Simulation summary

Compound & Case & Theory & Remark & Mean electron affinity χ of the two faces, referenced to the bulk conduction band minimum [eV] \\
\hline
freestanding ($\bar{1}$01)-oriented monoclinic ZrO$_2$ (P21/c) thin film with a thickness of 8 cation layers & 1 HCl(ads) per side per cell, cell area 35 Å² & one-shot HSE06 on r²SCAN+rVV10 orbitals and geometries & not checked against measurements; sensitive to the arrangement of H; the k-mesh can miss a band edge & 3.57 \\